Simulation summary

According to DFT-r2SCAN, Sr2H3I [P-3m1] (+2% uniaxial strain along [1-100]) has a directionally averaged hole effective mass (harmonic mean) of 0.378 m_e.

According to DFT-r2SCAN, an isolated sheet of MgP2SnS6 (isotropic in-plane strain of +0.8%) has a directionally averaged hole effective mass (harmonic mean) of 0.840 m_e, a strain energy Es of 0.920 meV/atom and an average in-plane stress σ2D (+ tensile, − compressive) of 0.586 N/m.

At the DFT-PBEsol level, monoclinic SnHfS4 [#8] (remark: doubtful) shows a directionally averaged hole effective mass (harmonic mean) of 1.378 m_e.

According to PBEsol+D3(BJ), CsRbAu2 [P4/mmm] has a directionally averaged hole effective mass (harmonic mean) of 0.202 m_e.